{"compound": "Si1−xGex (x = 0.90625)/Ge1−xSnx (x = 0.125) on Ge(001)", "method": "HSE06 + spin-orbit coupling", "conduction band offset of Ge0.875Sn0.125 with respect to Si0.09375Ge0.90625 [eV]": -0.0810, "valence band offset of Si0.09375Ge0.90625 with respect to Ge0.875Sn0.125 [eV]": -0.312, "calculated E_g(Si0.09375Ge0.90625) [eV]": 0.776}
{"compound": "Gd3Si5/InGaAs2 (110) interface", "method": "r²SCAN with HSE06 band edges", "remark": "this method failed a lab check: a barrier's change between two contacts on one III–V crystal; this method failed a lab check: a barrier's change between two nitrides or other such compounds on Si or Ge; 4f levels left out", "n-SBH [eV]": -0.0499, "p-SBH [eV]": 0.569}
{"compound": "LiBr (100) grown on Li2O (111)", "method": "r²SCAN+rVV10 with HSE06 band edges", "valence band offset of LiBr with respect to Li2O [eV]": -1.70, "conduction band offset of LiBr with respect to Li2O [eV]": -2.23}
{"compound": "Fm-3m MgO(100) on I-42d SiO2(001)", "method": "r²SCAN+rVV10", "d_min (film–substrate) [Å]": 1.64}
{"compound": "β-(AlxGa1−x)2O3 (x = 0.125)/β-(AlxIn1−x)2O3 (x = 0.75) on β-Ga2O3(001)", "method": "a dielectric-dependent hybrid + spin-orbit coupling", "remark": "this method failed a lab check: barrier for holes", "valence band offset of β-Al0.25Ga1.75O3 with respect to β-Al1.5In0.5O3 [eV]": 0.291}
{"compound": "BeO (10-10) grown on PrBr3 (10-10)", "method": "r²SCAN+rVV10 with HSE06 band edges", "remark": "4f levels left out", "valence band offset of BeO with respect to PrBr3 [eV]": -0.530, "conduction band offset of BeO with respect to PrBr3 [eV]": 4.75}
{"compound": "Co2MnSi (111)/HgF2 (111)", "method": "r²SCAN+rVV10", "d_min (film–substrate) [Å]": 1.96, "interface dipole (ID) [eV]": -2.22}
{"compound": "AgGaS2 (101) grown on AgAlS2 (101)", "method": "r²SCAN+rVV10 with HSE06 band edges", "valence band offset of AgGaS2 with respect to AgAlS2 [eV]": 0.341, "conduction band offset of AgGaS2 with respect to AgAlS2 [eV]": -0.580}
{"compound": "Al (100)/NaBr (100)", "method": "r²SCAN+rVV10", "d_min (film–substrate) [Å]": 3.37, "interface dipole (ID) [eV]": 0.341}
{"compound": "orthorhombic ordered CaGe0.75Si0.25", "space_group": "Pmm2", "method": "DFT-r2SCAN", "theoretical density [g/cm³]": 3.46, "ΔE vs. competing phases [meV per atom]": 4, "crystal binding energy relative to isolated atoms [eV/atom]": 3.80, "D(E_F) [per eV per atom]": 0.35}
{"compound": "Fm-3m NaF(100) on Pa-3 MgSe2(100)", "method": "r²SCAN+rVV10 with HSE06 band edges", "valence band offset of NaF with respect to MgSe2 [eV]": -2.65, "conduction band offset of NaF with respect to MgSe2 [eV]": 3.52}
{"compound": "tetragonal CsBaZn[B(OH)4]F4", "space_group": "I-4", "method": "DFT-r2SCAN", "theoretical density [g/cm³]": 3.70, "ΔE vs. competing phases [meV per atom]": 57, "crystal binding energy relative to isolated atoms [eV/atom]": 4.43}